Simulation summary

Within rev-vdW-DF2, CH3CH2CH2CH2 adsorbed on Ru(10-11) is found to have a d$_{min}$(C–Ru), adsorbate C to surface Ru of 2.25 angstrom, a d$_{min}$(H–Ru), adsorbate H to surface Ru of 1.90 angstrom, a maximum C–H bond distance in the adsorbate of 1.18 angstrom and a length of the longest C-C bond within the adsorbed species of 1.53 angstrom.